First-principles data

Ga1 Lu4 Mg3 in P4/mmm, no. 123 by r2SCAN-L => energy of formation -0.2 eV per atom